Simulation summary

At the WC level, Pd9Co2Mg [I4/mmm] shows a density of states within about 0.4 eV of the Fermi energy of 1.287 states/eV per atom, a DOS spin polarization near E_F of -45.36 % and a largest on-site spin moment of 2.091 μB.
At the DFT-r2SCAN level, Mo2Ti4ZrHfC6 [Pm] shows a density of states within about 0.4 eV of the Fermi energy of 0.464 states/eV per atom, a DOS spin polarization near E_F of -3.82 % and a largest on-site spin moment of 0.495 μB.
At the DFT-r2SCAN level, Zr6FeCu5 [Immm] (on the lattice of Zr6FeCd5) shows a density of states within about 0.4 eV of the Fermi energy of 0.830 states/eV per atom, a DOS spin polarization near E_F of 12.68 % and a largest on-site spin moment of 2.578 μB.
At the SOGGA level, WTa3B4 [Cm] (Cm atomic arrangement) shows a density of states within about 0.4 eV of the Fermi energy of 0.283 states/eV per atom.
According to optB86b-vdW, C28H15N5 [P-1] (P = 1 GPa) has a density of states within about 0.4 eV of the Fermi energy of 0.100 states/eV per atom.
At the HSEsol level, Cu2Lu2S5 [P42/m] shows a density of states within about 0.4 eV of the Fermi energy of 0.232 states/eV per atom.
According to BLYP, Al6Rh2PtCo2Ru [Pmm2] has a density of states within about 0.4 eV of the Fermi energy of 0.347 states/eV per atom.
According to DFT-PBEsol, CoIr7 [I4/mmm] has a density of states within about 0.4 eV of the Fermi energy of 1.102 states/eV per atom, a largest on-site spin moment of 1.343 μB and a maximum zone-centre vibrational frequency of the computational cell of 219.2 cm-1.
At the DFT-PBEsol level, Cu3Mn4LuO12 [Im-3] shows a density of states within about 0.4 eV of the Fermi energy of 0.325 states/eV per atom, a DOS spin polarization near E_F of 20.21 % and a largest on-site spin moment of 2.313 μB.
According to DFT-r2SCAN, SnInAg2 [P21/m] has a density of states within about 0.4 eV of the Fermi energy of 0.325 states/eV per atom.
According to DFT-PBEsol, GaAlAg2Mg12 [Cmmm] (+0.5% isotropic strain within the (001) plane) has a density of states within about 0.4 eV of the Fermi energy of 0.383 states/eV per atom, an energy relative to the unstrained structure of 0.119 meV/atom and an average in-plane normal stress (+ tensile, − compressive) of 0.179 GPa.
At the DFT-r2SCAN level, TaNbAu8Ag2 [P4/mmm] (-0.75% uniaxial strain along [001]) shows a density of states within about 0.4 eV of the Fermi energy of 0.451 states/eV per atom.
According to DFT-PBEsol, Cu8Ca4SiGeAs6 [I-42m] has a density of states within about 0.4 eV of the Fermi energy of 0.273 states/eV per atom.
At the DFT-PBEsol level, CoPtNi6Si8 [Pm] shows a density of states within about 0.4 eV of the Fermi energy of 0.274 states/eV per atom.
According to r2SCAN+rVV10, Pt4S6SeTe [P3m1] has a density of states within about 0.4 eV of the Fermi energy of 0.171 states/eV per atom.
At the r2SCAN-L level, WMo11 [Immm] shows a density of states within about 0.4 eV of the Fermi energy of 0.631 states/eV per atom.
According to DFT-PBEsol, CrGeAl2 [I4/mmm] (P = 5 GPa) has a density of states within about 0.4 eV of the Fermi energy of 0.593 states/eV per atom, a largest on-site spin moment of 1.845 μB, a magnetocrystalline anisotropy energy (positive for an easy axis) of 0.010 meV/atom, a MCA energy density (+ easy axis, − easy plane) of 0.117 MJ/m³ and a μ_orb of the most magnetic element of -0.017 μB.
At the mBEEF level, Pd11Mn [Immm] (spin-paired calculation) shows a density of states within about 0.4 eV of the Fermi energy of 1.519 states/eV per atom.
At the DFT-r2SCAN level, Ir4WMo3Zr4Hf4 [P-43m] (under biaxial strain of +3% in the (001) plane, other dimensions fixed) shows a density of states within about 0.4 eV of the Fermi energy of 0.850 states/eV per atom, an energy relative to the unstrained structure of 42.69 meV/atom and an average in-plane normal stress (+ tensile, − compressive) of 12.01 GPa.
According to vdW-DF-cx, PtTi3S4Te4 [P2/m] (with the lattice vectors of Hf3PtS4Te4) has a density of states within about 0.4 eV of the Fermi energy of 0.457 states/eV per atom.
At the DFT-PBEsol level, V2Co4PtGeSi4 [I4mm] (at 2.5 GPa) shows a density of states within about 0.4 eV of the Fermi energy of 0.679 states/eV per atom and a largest on-site spin moment of 0.000 μB.
According to DFT (LDA), PbSi5CGe5 [P3m1] has a density of states within about 0.4 eV of the Fermi energy of 0.170 states/eV per atom.
At the TASK level, ZrPtGe [Pnma] (-1% biaxial strain in the (001) plane) shows a density of states within about 0.4 eV of the Fermi energy of 0.194 states/eV per atom.
At the DFT (LDA) level, RuW5Mo6 [Immm] shows a density of states within about 0.4 eV of the Fermi energy of 0.787 states/eV per atom.
According to DFT (LDA), BeHgGe2As4 [Fmm2] has a density of states within about 0.4 eV of the Fermi energy of 0.132 states/eV per atom.
According to r2SCAN+D3(BJ), PtTi3S6Se2 [P3m1] has a density of states within about 0.4 eV of the Fermi energy of 0.239 states/eV per atom.
According to r2SCAN+SOC, Hf2WZr2C5 [R-3m] (with the lattice vectors of Zr2WTi2C5) has a density of states within about 0.4 eV of the Fermi energy of 0.196 states/eV per atom.
According to DFT-PBEsol, Ta3Mn7FeAl [P3m1] has a density of states within about 0.4 eV of the Fermi energy of 1.194 states/eV per atom, a DOS spin polarization near E_F of -0.04 % and a largest on-site spin moment of 0.583 μB.
At the GAM level, CoPbS2 [P4/nmm] (AFM, alternating (110) planes) shows a density of states within about 0.4 eV of the Fermi energy of 0.579 states/eV per atom.
According to SCAN+rVV10, Ni10Mg2As3P [C2] (+1.5% isotropic strain within the (010) plane) has a density of states within about 0.4 eV of the Fermi energy of 0.591 states/eV per atom.
According to DFT-r2SCAN, ZrMoSi [Pnma] has a density of states within about 0.4 eV of the Fermi energy of 0.435 states/eV per atom.
According to DFT-PBEsol, Ba3Au2Zn2P4 [P-3m1] (-2% biaxial strain in the (0001) plane) has a density of states within about 0.4 eV of the Fermi energy of 0.221 states/eV per atom and an average in-plane normal stress (+ tensile, − compressive) of -2.402 GPa.